Calculated properties

| Compound | Case | Functional | Remark | Result |
|---|---|---|---|---|
| rock salt Al0.67Sc0.33N with Zn on 18.8% of the cation sites and compensating vacancies on 6.25% of the N sites | stress-free, one quasi-random Al23Sc16Zn9N45 cell | LDA | the same calculation in r2SCAN+rVV10 missed its lab check | energy relative to the wurtzite phase -20.1 meV per formula unit |
| two-atom system of uncharged Sr and Lu in free space | lowest state found, referenced to the free atoms | scalar-relativistic Hartree-Fock | not checked against measurements | interaction energy (0.35 Å apart) 9164.3 eV; interaction energy (0.4 Å apart) 6265.9 eV; interaction energy (0.45 Å apart) 4419.8 eV; interaction energy (0.5 Å apart) 3170.1 eV; interaction energy (0.6 Å apart) 1654.8 eV; interaction energy (0.7 Å apart) 931.3 eV |
| surface reaction Ir(CH2CHCH2)(ads) + O(ads) → Ir(CH2CCH2)(ads) + OH(ads) on Ir(111) | - | harmonic transition-state theory on optB88-vdW//rev-vdW-DF2 | the same calculation in rev-vdW-DF2 missed its lab check on barriers | log10 of the forward rate constant in s⁻¹ (200 °C, per site at unit coverages) -5.2; log10 of the forward rate constant in s⁻¹ (300 °C, per site at unit coverages) -2.2; log10 of the forward rate constant in s⁻¹ (400 °C, per site at unit coverages) 0.0; log10 of the backward rate constant in s⁻¹ (300 °C, per site at unit coverages) 4.1 |
| amorphous HfO2 with 6.7 OH per nm² | reaction [C4H9O3P]H* + Hf(NMe2)4 → [C4H9O3P]Hf(NMe2)3* + HNMe2 (Hf(NMe2)4 = tetrakis(dimethylamido)hafnium) at a full inhibitor layer of butylphosphonic acid (bound by BuPO3H2 + OH* → PC4H10O3* + H2O; 3.3 per nm²), less one molecule per cell,, 1.19 nm² cell, gas at 10 Pa | transition-state theory on ωB97M-V//r2SCAN+rVV10 | not checked against measurements; from a constrained structure, not a true saddle; one patch of a glass that a learned potential made; the top may be a constrained point on the way into the layer; the true top may be higher; with estimated vibrations | log10 of the rate constant of the reaction from the adsorbed state in s⁻¹ (250 °C) 4.2 |
| oxygen vacancy in low-density amorphous InGaZnO4 (5.53 g/cm³) | average over samples | HSE06 (relaxed in HSE06) + transition-state theory with r2SCAN prefactors | a learned potential made the glass; not checked against measurements | log10 of the defect's diffusivity in cm²/s (at 100 °C, Fermi level at the conduction band minimum, with trapping at charge 0) -22.4; log10 of the defect's diffusivity in cm²/s (at 200 °C, Fermi level at the conduction band minimum, with trapping at charge 0) -18.0; log10 of the defect's diffusivity in cm²/s (at 300 °C, Fermi level at the conduction band minimum, with trapping at charge 0) -15.1; log10 of the defect's diffusivity in cm²/s (at 400 °C, Fermi level at the conduction band minimum, with trapping at charge 0) -13.0 |
| pyrrole adsorbed on α-cristobalite SiO2(101) with 4.9 single silanols per nm² | non-dissociative adsorption, θ = 0.61 nm⁻² | r2SCAN+rVV10 | - | deformation energy of the surface 0.15 eV; deformation energy of the adsorbate 0.01 eV; interaction energy of the deformed adsorbate and surface -0.92 eV; nonlocal dispersion term of the adsorption energy -0.20 eV |
| an isolated pair of neutral Ni and Bi atoms | lowest electronic state found, relative to the separate atoms | scalar-relativistic CCSD(T) | not checked against measurements | interaction energy (0.8 Å apart) 505.2 eV; interaction energy (0.9 Å apart) 312.7 eV |
| hydroxylated monoclinic ZrO2(-111), with 4.5 bridging OH per nm² | etch step *Zr + *OH + HCl(g) + H2O(g) → *Zr-Cl + H2O(g) + H2O(g) (HCl turning OH into H2O, with H2O as the proton's relay), 1.33 nm² cell | r2SCAN+rVV10 | not checked against measurements; no saddle was found | activation barrier (from the start of the path) 0.00 eV |